DFT results

CrB-type yttrium monosilicide | OFR2 | electronic density of states near the Fermi level (within about 0.2 eV): 0.509 states/eV per atom | Fermi velocity averaged over the Fermi surface: 4.465 10⁵ m/s